Calculated properties

With r2SCAN with HSE06 band edges, we obtain for a Vac_O center in Zn2MgO3 in Imm2 (Wyck. 4d, x/a = 0, y/b = 0.17, z/c = 0.75) (remark: further charges may be stable) a zero-phonon line energy E_ZPL for capture of a hole by the defect with charge 0 of 1.71 eV, a relaxation energy E_rel (hole capture, initial charge 0) of 0.97 eV, an average vibrational quantum for hole capture by a center of charge 0 of 31 meV, a Huang–Rhys factor S (lower bound, hole capture, q = 0) of 31.0, a classical activation barrier to radiationless hole capture at a centre of charge 0 of 0.14 eV and a peak emission energy Eem for hole capture at charge 0 (if radiative) of 0.74 eV.
Calculations on an O_i center in t-zirconium(IV) oxide with r2SCAN with HSE06 band edges yield a ZPL position for electron capture by a center of charge 0 of 2.97 eV, a lattice relaxation energy for electron capture by the 0 charge state of 2.90 eV, an average phonon energy ⟨ħω⟩ for electron trapping at a defect of charge 0 of 74 meV, a S (Huang–Rhys, lower bound) for e⁻ capture at q = 0 of 39.2 and a classical barrier for nonradiative electron capture in the 0 charge state of 0.00 eV.
With r2SCAN with HSE06 band edges, we obtain for an O_i center in o-hafnium(IV) oxide in Pca2_1 a ZPL position for electron capture by a center of charge 0 of 3.55 eV and a lattice relaxation energy for electron capture by the 0 charge state of 3.19 eV.
With r2SCAN with HSE06 band edges, we obtain for a F_O center in Zr3Lu4O12 in P1 (Wyckoff position 1a (0.07, 0.6, 0.9)) a zero-phonon line energy E_ZPL for capture of a hole by the defect with charge 0 of 4.62 eV, a relaxation energy E_rel (hole capture, initial charge 0) of 1.11 eV, an average vibrational quantum for hole capture by a center of charge 0 of 54 meV, a Huang–Rhys factor S (lower bound, hole capture, q = 0) of 20.5, a classical activation barrier to radiationless hole capture at a centre of charge 0 of 2.79 eV and a peak emission energy Eem for hole capture at charge 0 (if radiative) of 3.51 eV.
Calculations on a Vac_N center in Ti2ZrMg3N6 in C2/m (8j site at (0.25, 0.17, 0.27)) with r2SCAN with HSE06 band edges (remark: further charges may be stable; By its imaginary polar vibration the perfect crystal would distort at 0 K, and these numbers are for the undistorted form) yield a zero-phonon line energy E_ZPL for capture of a hole by the defect with charge +2 of 0.96 eV, a relaxation energy E_rel (hole capture, initial charge +2) of 0.53 eV, an average vibrational quantum for hole capture by a center of charge +2 of 56 meV, a Huang–Rhys factor S (lower bound, hole capture, q = +2) of 9.4 and a classical activation barrier to radiationless hole capture at a centre of charge +2 of 0.09 eV.
With r2SCAN+rVV10 with HSE06 band edges, we obtain for an O_Te center in GaLaTe2 in P2_1/m (on the 2e position, fractional coordinates 0.7, 0.25, 0.42) (remark: further charges may be stable) a zero-phonon line energy E_ZPL for capture of a hole by the defect with charge -2 of 1.16 eV, a relaxation energy E_rel (hole capture, initial charge -2) of 0.33 eV, an average vibrational quantum for hole capture by a center of charge -2 of 14 meV, a Huang–Rhys factor S (lower bound, hole capture, q = -2) of 22.7, a classical activation barrier to radiationless hole capture at a centre of charge -2 of 0.53 eV and a peak emission energy Eem for hole capture at charge -2 (if radiative) of 0.83 eV.
With r2SCAN with HSE06 band edges, we obtain for a Vac_Zn center in Zn3MgS4 in I-42m (Wyck. 4d, x/a = 0, y/b = 0.5, z/c = 0.25) a ZPL position for electron capture by a center of charge -1 of 1.99 eV, a lattice relaxation energy for electron capture by the -1 charge state of 0.50 eV, an average phonon energy ⟨ħω⟩ for electron trapping at a defect of charge -1 of 28 meV, a S (Huang–Rhys, lower bound) for e⁻ capture at q = -1 of 17.6, a classical barrier for nonradiative electron capture in the -1 charge state of 1.10 eV and an emission peak energy for radiative electron capture in charge state -1 of 1.49 eV.
With r2SCAN+rVV10 with HSE06 band edges, we obtain for a Si_B center in K3BAs2 in C2/c a zero-phonon line energy E_ZPL for capture of a hole by the defect with charge -1 of 1.28 eV, a relaxation energy E_rel (hole capture, initial charge -1) of 0.53 eV, an average vibrational quantum for hole capture by a center of charge -1 of 30 meV, a Huang–Rhys factor S (lower bound, hole capture, q = -1) of 17.9, a classical activation barrier to radiationless hole capture at a centre of charge -1 of 0.26 eV and a peak emission energy Eem for hole capture at charge -1 (if radiative) of 0.74 eV.
With r2SCAN with HSE06 band edges, we obtain for Cd vacancy in CsRb2CdH5 in I4/mcm a ZPL position for electron capture by a center of charge +2 of 2.05 eV, a lattice relaxation energy for electron capture by the +2 charge state of 0.85 eV, an average phonon energy ⟨ħω⟩ for electron trapping at a defect of charge +2 of 135 meV, a classical barrier for nonradiative electron capture in the +2 charge state of 0.42 eV, an emission peak energy for radiative electron capture in charge state +2 of 1.20 eV and a luminescence band width at 300 K for capture of an electron by the defect with charge +2 of 0.80 eV.
Calculations on a F_S center in RbSbS2 in P-1 (Wyckoff position 2i (0.33, 0.98, 0.37)) with r2SCAN+rVV10 with HSE06 band edges yield a zero-phonon line energy E_ZPL for capture of a hole by the defect with charge -1 of 1.46 eV, a relaxation energy E_rel (hole capture, initial charge -1) of 0.51 eV, an average vibrational quantum for hole capture by a center of charge -1 of 21 meV, a Huang–Rhys factor S (lower bound, hole capture, q = -1) of 24.6, a classical activation barrier to radiationless hole capture at a centre of charge -1 of 0.45 eV and a peak emission energy Eem for hole capture at charge -1 (if radiative) of 0.95 eV.
Calculations on Cr on Li's site in Li5La5Si4N12 in P-4b2 (site 2c at 0 0.5 0) with r2SCAN with HSE06 band edges yield a ZPL position for electron capture by a center of charge +2 of 1.77 eV, a lattice relaxation energy for electron capture by the +2 charge state of 0.72 eV, an average phonon energy ⟨ħω⟩ for electron trapping at a defect of charge +2 of 68 meV, a S (Huang–Rhys, lower bound) for e⁻ capture at q = +2 of 10.6, a classical barrier for nonradiative electron capture in the +2 charge state of 0.39 eV and an emission peak energy for radiative electron capture in charge state +2 of 1.05 eV.
Calculations on a F_S center in AgBaSF in P4/nmm with r2SCAN with HSE06 band edges (remark: further charges may be stable) yield a zero-phonon line energy E_ZPL for capture of a hole by the defect with charge -1 of 1.36 eV, a relaxation energy E_rel (hole capture, initial charge -1) of 0.63 eV, an average vibrational quantum for hole capture by a center of charge -1 of 21 meV, a Huang–Rhys factor S (lower bound, hole capture, q = -1) of 29.7, a classical activation barrier to radiationless hole capture at a centre of charge -1 of 0.21 eV and a peak emission energy Eem for hole capture at charge -1 (if radiative) of 0.73 eV.